Calculated properties

MS-B86bl predicts that AlCo$_{2}$Rh$_{2}$Ti$_{2}$Zn (Fmm2, #42) (remark: doubtful: it includes the strain energy of another functional's geometry) has an energy relative to the P-4m2 order with 100% unlike pairs of 61.10 meV/atom.

MS-B86bl gives Fe$_{2}$Ga$_{2}$Ir$_{2}$TiZr (P-4m2, #115) (P-4m2 chemical order, 67% hetero-pairs) (remark: doubtful: it includes the strain energy of another functional's geometry) an energy relative to the P-4m2 order with 100% unlike pairs of 83.56 meV/atom.

r2SCAN gives CuFeGa$_{2}$Ir$_{2}$Ti$_{2}$ (P-4m2, #115) (P-4m2 chemical order, 67% hetero-pairs) (remark: doubtful: it includes the strain energy of another functional's geometry) an energy relative to the P-4m2 order with 100% unlike pairs of 20.42 meV/atom.

HSE06 predicts that Al$_{2}$CoCuRu$_{2}$Ti$_{2}$ (I-4, #82) (remark: doubtful: it includes the strain energy of another functional's geometry) has an energy relative to the P-4m2 order with 100% unlike pairs of -8.559 meV/atom.